DFT results

Compound & Space group & Theory & Volume [Å³ per atom] \\
\hline
NbTaW2 & F-43m, #216 & PBE & 16.9 \\